DFT results

According to DFT (r2SCAN), BN in P63mc (wurtzite structure, in shear on (0001) along [1-100], other stresses relaxed) (remark: past the first instability in r2SCAN) has a shortest B-N distance (among the unstrained crystal's neighbours, at the highest stress) of 1.48 Å and a longest B-N distance (among the unstrained crystal's neighbours, at the highest stress) of 1.78 Å.